compound	system	method	remark	result
an O vacancy near the interface of amorphous SiO2 on monolayer MoS2	7.3 Å into the amorphous SiO2 from interface 2, at a site bonded to 2 Si	TASK	one site in one model; not converged with the cell's size; the same calculation in HSE06 missed its lab check	defect level (+2/0) above the valence band edge of monolayer MoS2 0.07 eV
an N vacancy with added 2 H near the interface of Al2O3 on GaN(0001)	0.9 Å into the GaN from interface 2, the N face, (000-1), of GaN against Al2O3	TASK	one site in one model; one charge is only metastable; the same calculation in HSE06 missed its lab check	trap energy E_T − E_V for the +1/0 transition, with respect to the GaN valence band 3.21 eV
F-covered monoclinic ZrO2(-111), 18.0 F atoms/nm²	reaction Zr* + 4 F* + PMe3(g) → Zr vacancy + ZrF4(PMe3)(g) at a top Zr atom (originally bonded to 6 F; already out on the surface, 6.4 Å from its lattice site), in a rebuilt form of the surface, 1.33 nm² cell	r2SCAN+rVV10	not checked against measurements; the surface has many rebuilt forms, and lower ones may exist; the surface is metastable, as it has a lower form	overall reaction energy per removed atom 1.61 eV
an O vacancy in amorphous In-Sn-Zn oxide (In:Sn:Zn = 3:1:2)	mean over 3 sites with 2 In + 1 Sn around the O site	HSE06	a learned potential made the glass; not checked against measurements	lowest single-hop barrier, charge +2, vacancy moving 0.54 eV